Simulation summary

We ran r²SCAN on SiNF (space group Pca2_1) and found that its compression modulus is 51 GPa.